{"formula": "cleavage by aqueous H3PO4 of the Si–O bond in the PSG cluster model Si(OH)3-OPO(OH)2", "case": "3 further explicit waters, etchant at 1 mol/L, associative path", "xc": "ωB97M-V/SMD//B3LYP-D4", "remark": "this method missed its lab check", "ΔG(separated reactants → product complex) at 25 °C [kJ mol⁻¹]": -11.8}
{"formula": "reaction Ru(acac)2(CO)2(g) + 2 BH3(g) → Ru(s) + 2 BH2OC(CH3)(CHC(CH3)(O))(g) + 1/3 CHCCHCO(g) + 2/3 HCHO(g) + 1/2 O2(g)", "case": "acac: acetylacetonate", "xc": "CCSD(T) with measured sublimation enthalpies", "reaction enthalpy at 298 K [eV]": -0.03}
{"formula": "Rh(CH2CHCH2)(CO)2* dissociation to Rh(CH2CHCH)(CO)2* + H* on CO/Rh(211) with 7.5 CO species/nm²", "case": "1.07 nm² cell", "xc": "harmonic transition-state theory on RPBE//rev-vdW-DF2", "remark": "the barrier may be too high, as the path starts above the reactants' lowest state; the layer rearranges into a higher form than its reference, and a lower one may exist; may be too fast, as any rise to the separated fragments isn't counted", "log10 of the reactive sticking coefficient at 300 °C, neglecting site blocking by the layer": -22.6}
{"formula": "monoclinic hafnium oxide", "sg": "P2_1/c", "case": "lutetium dopant on a hafnium site complexed with an oxygen-site vacancy, on the O site with 3 Hf neighbours at a mean 2.08 Å, net spin 1 μB at charge 0 and 0 μB at charge -1", "xc": "HSE06", "mass-weighted lattice relaxation ΔQ between the 0 and -1 charge states [amu^½ Å]": 3.02, "maximum displacement of any atom between the q = 0 and q = -1 geometries [Å]": 0.13}
{"formula": "the reaction cyclo[CH(SiCl2)CHCHCHCH]* → cyclo[CH(SiCl)CHCHCHCH]* + Cl* on Sc/Si-terminated ScSi(010) (axes c < a < b)", "xc": "harmonic transition-state theory on r2SCAN+rVV10//rev-vdW-DF2", "remark": "the same calculation in rev-vdW-DF2 missed its lab check on barriers; the saddle is mainly another motion than the bond's breaking; further bonds break past the saddle", "log₁₀(k_−1/s⁻¹), reverse step, per site with θ = 1 for each reacting adsorbate, T = 300 °C": 4.8}
{"formula": "zinc selenide", "case": "chromium dopant on a zinc site, net spin 3 μB at charge +1 and 4 μB at charge 0", "xc": "r²SCAN", "remark": "such values missed their lab check", "PL band width W(0 K) for electron capture by the +1 state [eV]": 0.17, "emission linewidth at 0 K for hole capture by the 0 charge state [eV]": 0.15}
{"formula": "sublimation Al3(CH2SiMe3)6H3(s) → Al3(CH2SiMe3)6H3(g) (CH2SiMe3 has SMILES C[Si](C)(C)[CH2-])", "case": "molecular crystal, space group P21/c, 4 formula units per primitive cell, an ordered model of a disordered crystal", "xc": "rev-vdW-DF2", "remark": "this method missed its lab check on differences between like compounds; this functional's sublimation energies depend on the pseudopotentials", "static sublimation energy without vibrational contributions [kJ mol⁻¹]": 170.8, "Δ_subH at 298 K (approximated by static Δ_subE − 2RT) [kJ mol⁻¹]": 165.8, "negative of the intermolecular lattice energy [kJ mol⁻¹]": 185.3, "energy change upon gas-phase geometry optimization of a molecule extracted from the crystal [kJ mol⁻¹]": -14.5}
{"formula": "tungsten", "sg": "Pm-3n", "case": "vacancy-trapped bromine, the lowest of the inequivalent W sites", "xc": "r²SCAN", "remark": "not checked against measurements", "log10 of the vacancy-to-host-atom ratio at which half of the bromine is trapped at 100 °C": -106.8, "log10 of the vacancy-to-host-atom ratio at which half of the bromine is trapped at 400 °C": -59.5, "log10 of the vacancy-to-host-atom ratio at which half of the bromine is trapped at 800 °C": -37.6}
{"formula": "interstitial H near the interface of HfO2 on In-terminated InAs(001)", "case": "7.1 Å into the InAs from interface 2, the lower cation-terminated (001) face of InAs against HfO2, bonded to 1 As at charge +1, bonded to 1 In at charge -1", "xc": "HSE06", "remark": "one site in one model; one charge is only metastable; its depth differs with its charge; this method missed its lab check", "ε(+1/0) − E_VBM, InAs [eV]": 1.36, "EC − Et (+1/0, InAs) [eV]": -1.11, "E(+1/0) − EV, with EV of amorphous HfO2 [eV]": 3.43, "EC − Et (+1/0, a-HfO2) [eV]": 2.12, "ε(+1/-1) − E_VBM, InAs [eV]": 0.88, "EC − Et (+1/-1, InAs) [eV]": -0.64}
{"formula": "H-covered Si(110) with one adatom bound to each topmost Si", "case": "etch step (*Si)(*SiH)2Si(CH3) + HCl(g) → (*Si)(*SiH)SiCl(CH3) + *SiH2 (HCl breaking the Si-Si chain bond), 1.25 nm² cell", "xc": "transition-state theory on HSE06-D3(BJ)//r2SCAN+rVV10 with a CCSD(T) cluster correction", "remark": "r2SCAN+rVV10 missed its lab check on barriers", "decadic logarithm of the barrier-crossing frequency per vacant site in s⁻¹ from the gas at 1 Torr and 25 °C": -29.6, "decadic logarithm of the barrier-crossing frequency per vacant site in s⁻¹ from the gas at 1 Torr and 250 °C": -15.8, "decadic logarithm of the barrier-crossing frequency per vacant site in s⁻¹ from the gas at 1 Torr and 600 °C": -8.3, "log₁₀[k(25 °C)/s⁻¹] for reaction from the adsorbed complex": -23.0}
{"formula": "an O dangling bond (backed by two Hf) with F in place of the O near the interface of amorphous HfO2 on monolayer MoS2", "case": "1.2 Å into the amorphous HfO2 from interface 1", "xc": "HSE06+D3(BJ)", "remark": "one site in one model; not checked against measurements", "passivation reaction energy (negative if exothermic) exchanging atoms with F2 molecules and O2 molecules (Fermi level at mid-gap of monolayer MoS2) [eV]": -2.94}
{"formula": "cobalt disilicide", "sg": "Fm-3m", "case": "Ni randomly substituted for Co, 25.1 per 100 lattice sites, or 75% of the Co sites", "xc": "PBEsol", "shortest Co–Co distance [Å]": 3.78, "minimum interatomic distance r_min for Co-Ni pairs [Å]": 3.76, "minimum interatomic distance r_min for Co-Si pairs [Å]": 2.27, "shortest Ni–Ni distance [Å]": 3.76, "minimum interatomic distance r_min for Ni-Si pairs [Å]": 2.29, "shortest Si–Si distance [Å]": 2.61}
{"formula": "magnesium at the coincidence-lattice interface between the (110) face of Mo and the (0001) face of Ti", "case": "one solute atom per 1.05 nm², matched at 15:14 surface cells, rotated by 0.4°, Ti strained by 1.4% and -0.6%", "xc": "PBEsol", "remark": "the same calculation in r2SCAN missed its lab check; an idealized interface, with no sites tried inside the Ti; the partner has distorted; a lower, rearranged form isn't counted", "effect of solute on work of separation, per solute atom, Rice-Wang (positive = cohesion-enhancing, negative = embrittling), Ti-side fracture surface carrying the solute [eV]": -1.34}
{"formula": "surface reaction SiH(CH3)3_ads → SiH(CH3)2_ads + CH3_ads on Mo(110) with a Br precoverage of 5.3 × 10¹⁴ atoms/cm²", "case": "1.12 nm² cell", "xc": "r2SCAN+rVV10//rev-vdW-DF2", "remark": "the same calculation in rev-vdW-DF2 missed its lab check on clean surfaces' barriers; the layer rearranges into a higher form than its reference, and a lower one may exist; only an estimate, as no saddle converged; it binds differently on the clean surface", "ETS(covered) − ETS(clean), both relative to the gas phase [eV]": -0.01}
{"formula": "CH3O-precovered (8.6 nm⁻²), Al-terminated Al3Ta(110) with adsorbed AlH(CH3)2", "case": "1.4 nm² cell", "xc": "optB88-vdW//rev-vdW-DF2", "remark": "the same calculation in rev-vdW-DF2 missed its lab check on clean surfaces; the surface itself rearranges; the layer rearranges into a higher form than its reference, and a lower one may exist; an adsorbed state may be short-lived; the layer has a lower arrangement that the search missed; it binds differently on the clean surface", "weakening of adsorption relative to the clean surface (positive if weaker) [eV]": 0.76}
{"formula": "intermediate of the gas-phase protolysis Pt(acac)2 + (CH3)3CNH2 → Pt((CH3)3CNH)(acac) + Hacac", "case": "singlet, whose only reacting bonds are the old H-N and the new Pt-N, off the path; Hacac: acetylacetone (enol), acac: acetylacetonate", "xc": "PBE0-D3(BJ)//ωB97X-D3(BJ)", "remark": "not checked against measurements", "enthalpy minus the summed enthalpies of the isolated reactants, all at 298 K [kJ mol⁻¹]": -76.3}